First-principles data

- orthorhombic MnNaO₂: r2SCAN+U shear modulus 71 GPa, Young's modulus (Y) 173 GPa
- Sn₆Mn₆Lu(101̄3) surface (space group #191): r2SCAN (remark: perhaps lowered by a distortion) surface energy 1.03 J/m^2
- Ga₂MnTi (space group #123): r2SCAN density ρ 6.75 g/cm³, energy relative to competing phases -12 meV/atom, cohesive energy of the solid 3.80 eV atom⁻¹, N(E_F) 0.52 per eV per atom
- TiBi2H (space group R3m): optB86b-vdW density ρ 9.51 g/cm³, energy relative to competing phases 64 meV/atom, N(E_F) 0.50 per eV per atom
- GaZnCr₄C₂ (space group #187): PBEsol E_f -0.15 eV atom⁻¹
- Bi₄GeS₇ (space group #164): the Bethe-Salpeter equation for an X-ray absorption spectrum (on r2SCAN's bands) σ_abs at the first S K-edge XAS peak (BSE) 0.44 Mb
- Hf2ZrGaC (space group Cmcm): r2SCAN K_0 151 GPa
- ordered ScMg₀.₅Hg₀.₅ (space group #225): r2SCAN+rVV10 cell volume per atom 21.6 Å³ per atom
- ScTe₅ (space group #2): r2SCAN shear modulus 13 GPa, Young's modulus (Y) 31 GPa
- WTa₈ (space group #139): r2SCAN+rVV10 total magnetic moment per atom 0.00 μB per atom
- Tm₂PbS₄ (space group #62): HSE06 (remark: 4f levels left out) calculated band-gap energy 3.12 eV
- Zn₂Ni₆Y₃ (space group #229): r2SCAN E_f -0.42 eV atom⁻¹
- Bi₄Mg₅Ca (space group #164): r2SCAN+rVV10 phonon mean free path at 50% cumulative lattice thermal conductivity at room temperature (BTE, r2SCAN) 13.1 nm, Γ_4ph/Γ_total of heat-carrying phonons at room temperature (r2SCAN, BTE) 14.3 %
- ZrGeTe₄ (space group #36), wavelength: 940, thickness: 600, diameter: 5, bias: 1.2, gap: HSE06, bands: hse06: HSE06, with r2SCAN's spin-orbit correction calculated energy gap of the photodiode's absorbing layer 0.65 eV
- Zn₂CdS₃ (space group #9): r2SCAN density ρ 4.40 g/cm³, energy relative to competing phases 10 meV/atom, cohesive energy of the solid 3.06 eV atom⁻¹
- Rb3V5O14 (space group P31m): r2SCAN+rVV10 total magnetic moment per atom 0.00 μB per atom